## Zr<sub>3</sub>TiO [Pm-3m, #221], neutral O vacancy defect, supercell of 35 atoms
DFT (PBEsol) results
density of states within about 0.4 eV of the Fermi energy: 0.983 states/eV per atom

## NbMo2CrN4 [P3m1], B substituting for N (next to 6 Mo), 1 in 16
MS0 results
density of states within about 0.4 eV of the Fermi energy: 0.488 states/eV per atom

## pentaniobium trisilicide [Fmmm, #69], substitutional Li on the Si site (site 2 of 3), sublattice concentration 1/12
r2SCAN+rVV10 results
density of states within about 0.4 eV of the Fermi energy: 0.348 states/eV per atom

## Sc<sub>4</sub>PdGa<sub>3</sub> [Pmm2, #25], neutral Pd vacancy defect, supercell of 32 atoms
DFT (LDA) results
density of states within about 0.4 eV of the Fermi energy: 0.899 states/eV per atom

## Co<sub>2</sub>Al<sub>2</sub>Si [P-3m1, #164], substitutional In on the Al site, sublattice concentration 1/12
DFT (LDA) results
density of states within about 0.4 eV of the Fermi energy: 0.588 states/eV per atom

## BaIr<sub>2</sub>Sn<sub>2</sub> [Cmme, #67]
optB88-vdW results
density of states within about 0.4 eV of the Fermi energy: 0.606 states/eV per atom

## Heusler Co<sub>2</sub>MnGa, substitutional Nb on the Ga site, sublattice concentration 1/8
r2SCAN+rVV10 results
density of states within about 0.4 eV of the Fermi energy: 0.693 states/eV per atom
spin polarisation in the vicinity of the Fermi level: 8.14 %
cell spin magnetic moment: 36.59 μB
largest atomic spin magnetic moment: 3.162 μB

## CaLaCo<sub>4</sub> [F-43m, #216], neutral La-on-Ca antisite defect, supercell of 24 atoms
r2SCAN+rVV10 results
density of states within about 0.4 eV of the Fermi energy: 0.896 states/eV per atom
spin polarisation in the vicinity of the Fermi level: -60.99 %
cell spin magnetic moment: 17.64 μB
largest atomic spin magnetic moment: 1.590 μB

## Rh<sub>2</sub>Al<sub>5</sub> [P6<sub>3</sub>/mmc, #194]
r2SCAN-L results
density of states within about 0.4 eV of the Fermi energy: 0.172 states/eV per atom

## La<sub>4</sub>Sn<sub>3</sub> [I-43d, #220], substitutional Ca on the La site, 12.5% Ca doping
HISS results
density of states within about 0.4 eV of the Fermi energy: 0.502 states/eV per atom

## Cd<sub>3</sub>Y<sub>4</sub>Ag [P4/mmm, #123]
SG4 results
density of states within about 0.4 eV of the Fermi energy: 0.925 states/eV per atom

## L12 PuAl<sub>3</sub>, neutral interstitial Al, supercell of 32 atoms
TASK results
density of states within about 0.4 eV of the Fermi energy: 0.946 states/eV per atom
cell spin magnetic moment: 0.000 μB
largest atomic spin magnetic moment: 5.497 μB

## Sr<sub>6</sub>Au<sub>9</sub>Ag<sub>3</sub>Al<sub>10</sub>Cd<sub>2</sub> [P2, #3], well-separated dopants
BEEF-vdW results
density of states within about 0.4 eV of the Fermi energy: 0.474 states/eV per atom

## BaIrP [P2<sub>1</sub>3, #198], neutral Xe at an interstitial site, supercell of 48 atoms
r2SCAN+SOC results
density of states within about 0.4 eV of the Fermi energy: 0.295 states/eV per atom

## LaRh<sub>2</sub>B<sub>2</sub>N [I4/mmm, #139], substitutional S on the N site, sublattice concentration 1/5
hybrid DFT (HSE06) results
density of states within about 0.4 eV of the Fermi energy: 0.126 states/eV per atom

## Cu3Au-type PtCu<sub>3</sub>, substitutional Co on the Pt site, sublattice concentration 1/8
DFT (PBEsol) results
density of states within about 0.4 eV of the Fermi energy: 0.554 states/eV per atom
spin polarisation in the vicinity of the Fermi level: -21.57 %
largest atomic spin magnetic moment: 1.574 μB

## CuGa<sub>5</sub> [I4/mcm, #140], substitutional Co on the Cu site, sublattice concentration 1/4
DFT (LDA) results
density of states within about 0.4 eV of the Fermi energy: 0.260 states/eV per atom

## Zr<sub>3</sub>W<sub>3</sub>Al<sub>2</sub>C<sub>4</sub> [P3m1, #156], substitutional Ta on the Zr site (site 2 of 3), sublattice concentration 1/12
r2SCAN+SOC results
density of states within about 0.4 eV of the Fermi energy: 0.395 states/eV per atom

## TiPd3 [I4/mmm], neutral Pd vacancy (site 2 of 2), 32-atom cell
DFT (PBEsol) results
density of states within about 0.4 eV of the Fermi energy: 0.651 states/eV per atom

## Pt2PdAl [Fmmm], neutral Pd-on-Pt antisite (12-fold site), 32-atom cell
DFT (r2SCAN) results
density of states within about 0.4 eV of the Fermi energy: 0.527 states/eV per atom

## EuCdSn [P6<sub>3</sub>mc, #186]
DFT (r2SCAN) results
remark: doubtful
density of states within about 0.4 eV of the Fermi energy: 1.372 states/eV per atom

## dititanium carbide [I4<sub>1</sub>/amd, #141], substitutional Au on the Ti site, sublattice concentration 1/16
DFT (r2SCAN) results
density of states within about 0.4 eV of the Fermi energy: 0.632 states/eV per atom

## RbMnSe2 [I-4m2], neutral Rb vacancy, 36-atom cell
DFT (r2SCAN) results
density of states within about 0.4 eV of the Fermi energy: 0.483 states/eV per atom
spin polarisation in the vicinity of the Fermi level: 97.97 %
cell spin magnetic moment: 35 μB
largest atomic spin magnetic moment: 4.063 μB

## CaYAu<sub>2</sub>Ga<sub>4</sub> [Amm2, #38]
OFR2 results
density of states within about 0.4 eV of the Fermi energy: 0.280 states/eV per atom

## VSe<sub>5</sub> [Cmcm, #63]
HSE06+D3(BJ) results
remark: doubtful: the k-mesh, or the interpolation on it, may be too coarse
density of states within about 0.4 eV of the Fermi energy: 0.100 states/eV per atom

## Y2Hf3Zn2 [R3m], Al substituting for Zn (next to 4 Hf, 4 Y and 3 Zn), 1 in 8
DFT (PBEsol) results
density of states within about 0.4 eV of the Fermi energy: 0.717 states/eV per atom

## ScTi<sub>3</sub>As<sub>2</sub> [I4mm, #107]
SCAN results
density of states within about 0.4 eV of the Fermi energy: 0.785 states/eV per atom

## Ta<sub>8</sub>Nb<sub>2</sub>C<sub>5</sub> [P-1, #2]
r2SCAN+rVV10 results
density of states within about 0.4 eV of the Fermi energy: 0.269 states/eV per atom

## Nb<sub>3</sub>WSe<sub>8</sub>, neutral W-on-Nb antisite defect (site 3 of 3) in a sheet, supercell of 36 atoms
DFT (PBEsol) results
density of states within about 0.4 eV of the Fermi energy: 0.576 states/eV per atom

## BaZn<sub>2</sub> [Imma, #74], substitutional Sr on the Ba site, sublattice concentration 1/8
r2SCAN+SOC results
density of states within about 0.4 eV of the Fermi energy: 0.627 states/eV per atom

## Fe4Co6NiPd5 [P-1]
HISS results
density of states within about 0.4 eV of the Fermi energy: 0.272 states/eV per atom
spin polarisation in the vicinity of the Fermi level: -18.24 %
largest atomic spin magnetic moment: 3.279 μB

## Pd<sub>2</sub>Ni<sub>12</sub>Ge<sub>7</sub> [P-6, #174], neutral Ni-on-Ge antisite defect (site 1 of 3), supercell of 42 atoms
DFT (PBEsol) results
density of states within about 0.4 eV of the Fermi energy: 0.661 states/eV per atom
spin polarisation in the vicinity of the Fermi level: -8.74 %
cell spin magnetic moment: 1.597 μB
largest atomic spin magnetic moment: 0.606 μB